Simulation summary

r2SCAN predicts that LaMgCoAl₂ in P4/mmm has a partial DOS of La 5d states at EF per eV and La atom of 0.33, a partial DOS of La 4f states at EF per eV and La atom of 0.045, a partial DOS of Co 3d states at EF per eV and Co atom of 0.23 and a partial DOS of Al 3p states at EF per eV and Al atom of 0.11.
r2SCAN gives YCo₂NiGa₄ in R3̄m a partial DOS of Y 4d states at EF per eV and Y atom of 0.49, a partial DOS of Co 3d states at EF per eV and Co atom of 0.60, a partial DOS of Ni 3d states at EF per eV and Ni atom of 0.26, a partial DOS of Ga 4s states at EF per eV and Ga atom of 0.017 and a partial DOS of Ga 4p states at EF per eV and Ga atom of 0.18.
r2SCAN predicts that YCoNiGe₂ in I4̄m2 has a partial DOS of Y 4d states at EF per eV and Y atom of 0.47, a partial DOS of Co 3d states at EF per eV and Co atom of 0.59, a partial DOS of Ni 3d states at EF per eV and Ni atom of 0.33, a partial DOS of Ge 4s states at EF per eV and Ge atom of 0.030 and a partial DOS of Ge 4p states at EF per eV and Ge atom of 0.19.
r2SCAN gives Sr₄MgNb₃O₁₂ in Im3̄m a partial DOS of Sr 4d states at EF per eV and Sr atom of 0.053, a partial DOS of Nb 4d states at EF per eV and Nb atom of 1.39 and a partial DOS of O 2p states at EF per eV and O atom of 0.081.